monoclinic ScB3O6 in No. 5 by r2SCAN meta-GGA => theoretical density 2.51 g/cm3, atomization energy per atom 6.84 eV atom⁻¹
tetragonal MgHg2Cd2Se5 in No. 119 by r²SCAN+rVV10 => theoretical density 6.17 g/cm3, energy above the convex hull of competing phases 19 meV/atom, atomization energy per atom 2.61 eV atom⁻¹
tetragonal Ga4As3Se in No. 121 by r²SCAN+rVV10 => theoretical density 5.13 g/cm3, energy above the convex hull of competing phases 157 meV/atom, atomization energy per atom 3.34 eV atom⁻¹, DOS at EF 0.33 per eV per atom
tetragonal V5Ge in No. 131 by revTPSS => theoretical density 6.90 g/cm3, DOS at EF 1.23 per eV per atom
Hf(CN2)2 in Pbcn by r2SCAN meta-GGA => theoretical density 3.80 g/cm3, energy above the convex hull of competing phases 24 meV/atom, atomization energy per atom 6.46 eV atom⁻¹
1T-ZrTe2 by r²SCAN+D4 => theoretical density 6.08 g/cm3, DOS at EF 0.169 per eV per atom [observed: density 6.38 g/cm³]
trigonal MnZrI6 in No. 163 by r²SCAN+rVV10 => theoretical density 5.03 g/cm3, energy above the convex hull of competing phases -5 meV/atom, atomization energy per atom 3.24 eV atom⁻¹
triclinic Bi4CdO8 in No. 2 by r2SCAN meta-GGA => theoretical density 8.16 g/cm3, energy above the convex hull of competing phases 102 meV/atom, atomization energy per atom 3.64 eV atom⁻¹
triclinic Hg7In32MoSe24 in No. 1 by r²SCAN+rVV10 => theoretical density 6.63 g/cm3, energy above the convex hull of competing phases 115 meV/atom, atomization energy per atom 2.89 eV atom⁻¹, DOS at EF 0.09 per eV per atom
hexagonal BaTaS3 in No. 194 by DFT (PBEsol) => theoretical density 6.14 g/cm3, energy above the convex hull of competing phases 30 meV/atom, DOS at EF 0.26 per eV per atom [observed: density 5.8 g/cm³ (hexagonal, BaVS3 type)]
orthorhombic Er2CuGe6 in No. 38 by r2SCAN meta-GGA => theoretical density 8.09 g/cm3, energy above the convex hull of competing phases 69 meV/atom, DOS at EF 0.21 per eV per atom
monoclinic MoAs4 in No. 15 by r2SCAN meta-GGA => theoretical density 6.63 g/cm3, energy above the convex hull of competing phases 67 meV/atom, atomization energy per atom 3.50 eV atom⁻¹, DOS at EF 0.14 per eV per atom
rhombohedral LaAgAl2 in No. 166 by r2SCAN meta-GGA => theoretical density 5.88 g/cm3, energy above the convex hull of competing phases 17 meV/atom, atomization energy per atom 3.94 eV atom⁻¹, DOS at EF 0.51 per eV per atom
triclinic MnMoO4 in No. 2 by r²SCAN+U => theoretical density 4.15 g/cm3, energy above the convex hull of competing phases 18 meV/atom [observed: MnMoO4 (α, C2/m): density 4.05 g/cm³ (297 K, pycnometry)]
tetragonal GeO2 by r²SCAN+rVV10 => theoretical density 6.26 g/cm3, atomization energy per atom 5.16 eV atom⁻¹ [observed: density 6.279 g/cm³ (rutile structure, 298 K), cohesive energy 340.9 kcal/mol, or 4.928 eV per atom (rutile)]
FeAsSe in P21/c by r2SCAN meta-GGA => theoretical density 7.40 g/cm3, energy above the convex hull of competing phases 82 meV/atom, atomization energy per atom 3.56 eV atom⁻¹ [observed: density 7.24 g/cm³ (arsenopyrite type, 298 K, X-ray density)]
cubic Be3N2 in No. 206 by r²SCAN+rVV10 => theoretical density 2.75 g/cm3, energy above the convex hull of competing phases -1242 meV/atom, atomization energy per atom 5.51 eV atom⁻¹ [observed: density 2.7 g/cm³ (298 K)]
triclinic Ag3BiTe4 in No. 2 by r²SCAN+rVV10 => theoretical density 7.90 g/cm3, energy above the convex hull of competing phases 38 meV/atom, atomization energy per atom 2.83 eV atom⁻¹
NiGa7(BF4)8 in P1 by r2SCAN meta-GGA => theoretical density 2.93 g/cm3, energy above the convex hull of competing phases 84 meV/atom, atomization energy per atom 4.71 eV atom⁻¹
monoclinic Li4Mn3Cl10 in No. 8 by r²SCAN+U+rVV10 => theoretical density 2.58 g/cm3, energy above the convex hull of competing phases 3 meV/atom
Cd3Te2S in P3m1 by r²SCAN+rVV10 => theoretical density 5.53 g/cm3, energy above the convex hull of competing phases 45 meV/atom, atomization energy per atom 2.56 eV atom⁻¹
hexagonal HfIrGa in No. 189 by DFT (PBEsol) => theoretical density 14.90 g/cm3, energy above the convex hull of competing phases -67 meV/atom, DOS at EF 0.38 per eV per atom
La2MgNbO6 in P21/c by r2SCAN meta-GGA => theoretical density 6.35 g/cm3, energy above the convex hull of competing phases 32 meV/atom, atomization energy per atom 6.64 eV atom⁻¹
rhombohedral Hf2ZrC2 in No. 166 by r2SCAN meta-GGA => theoretical density 10.31 g/cm3, energy above the convex hull of competing phases 42 meV/atom, atomization energy per atom 7.60 eV atom⁻¹, DOS at EF 0.49 per eV per atom